the reaction Me-amd* → CH3CNCH3* + CH3N* on Al/Sc-terminated Al3Sc(111), Me-amd: N,N'-dimethylacetamidinate
functional: harmonic transition-state theory on optB88-vdW//rev-vdW-DF2
remark: the same calculation in rev-vdW-DF2 missed its lab check on barriers
log10(kf/s⁻¹) at 200 °C: 9.4
log10(kf/s⁻¹) at 300 °C: 9.9
log10(kf/s⁻¹) at 400 °C: 10.4
base-10 logarithm of the per-site reverse rate constant in s⁻¹ at 300 °C and unit coverages: 0.8